DFT results

## Sr3Co2O4Cl2 (space group I4/mmm)
r2SCAN+U results
centroid of the Sr-projected phonon DOS: 136 cm-1
centroid of the Co-projected phonon DOS: 209 cm-1
centroid of the O-projected phonon DOS: 355 cm-1
centroid of the Cl-projected phonon DOS: 155 cm-1